DFT results

## (11-24) ruthenium grain boundary (form 2) containing an interstitial sulfur impurity at position 2
LDA (SIESTA, on a learned potential's structure, single-ζ) results
GB resistance-area product (RA): 0.7017 fΩ m²

## Σ5(310) grain boundary in Mo with substitutional S at the loose site
LDA (SIESTA, on a learned potential's structure, single-ζ) results
GB resistance-area product (RA): 1.152 fΩ m²

## (21-30) boundary between two Ru grains
LDA (CP2K, unrelaxed, minimal basis) results
GB resistance-area product (RA): 0.4065 fΩ m²

## a Σ9(114) grain boundary in Mo, second form
LDA (SIESTA, on a learned potential's structure, single-ζ) results
GB resistance-area product (RA): 0.9068 fΩ m²

## molybdenum Σ11(332) boundary hosting carbon in interstitial void no. 1
LDA (SIESTA, on a learned potential's structure, single-ζ) results
GB resistance-area product (RA): 0.8724 fΩ m²

## a Σ13(510) grain boundary in Cu, second form
LDA (SIESTA, on a learned potential's structure, single-ζ) results
GB resistance-area product (RA): 0.1431 fΩ m²